Calculated properties

Calculations on ordered W0.5Mo0.5Si0.5Ge1.5 (Amm2, no. 38) with r2SCAN meta-GGA yield an electron-phonon coupling constant λ of 0.120 and an electrons' mean free path at 300 K of 27.35 nm.

Calculations on WMo (Cmmm) with r2SCAN meta-GGA yield an electron-phonon coupling constant λ of 0.334 and an electrons' mean free path at 300 K of 15.67 nm.

With r2SCAN meta-GGA, we obtain for TiNbRh4Al2 (Pmm2, no. 25) (fixed TiNbCo4Al2 cell) an electron-phonon coupling constant λ of 0.453 and an electrons' mean free path at 300 K of 3.490 nm.

Calculations on CaLaSi2 (Cmcm, no. 63) with r2SCAN meta-GGA yield an electron-phonon coupling constant λ of 0.380 and an electrons' mean free path at 300 K of 5.396 nm.